compound & space group & case & method & r_min(Mn–P), charge state q = +2 [Å] & r_min(Mn–P), charge state q = +1 [Å] \\
\hline
zinc-blende InP & F-43m, No. 216 & Mn_i & r2SCAN+rVV10 & 2.50 & 2.42 \\